Simulation summary

formula; space group; theory; result
monoclinic NaSnIBr₂; Cc, monoclinic; HSE06; calculated smallest direct band-gap energy Eg,dir 2.72 eV
cubic Zn₄SI₆; F4̄3m, cubic; r2SCAN+rVV10; total magnetic moment per atom 0.00 Bohr magnetons per atom